First-principles data

4H-silicon carbide (P6_3mc, No. 186), complex of a substitutional sulfur impurity at the carbon site and a substitutional sulfur impurity at the carbon site, 4H polytype, charge 0, Cs symmetry | HSE06 at r2SCAN's lattice | average distance between the defect S atom and 3 neighboring Si atoms: 2.159 angstrom